Computed values

We ran RPBE//r²SCAN+rVV10 on the reaction SiMe2(nOct)(NMe2) → SiMe2(nOct)* + NMe2* (SiMe2(nOct)(NMe2) = (dimethylamino)dimethyl(octyl)silane) on bare TiN(100) slab (1.78 nm² supercell) (remark: r2SCAN+rVV10 missed its lab check on barriers; crowded by its periodic images) and found that its energy barrier with respect to the adsorbed state is 1.82 eV. When the reaction F* + Hf(NMe2)4 → NMe2* + HfF(NMe2)3 (Hf(NMe2)4 = tetrakis(dimethylamido)hafnium) on amorphous HfO2 with a surface F density of 6.7 nm⁻² (1.19 nm² supercell) is calculated with r²SCAN+rVV10 (remark: this method missed its lab check on barriers; crowded by its periodic images; one patch of a glass that a learned potential made; the slab has a lower form), the energy barrier with respect to the adsorbed state is 0.52 eV and the transition-state energy relative to the separated reactants is -2.39 eV.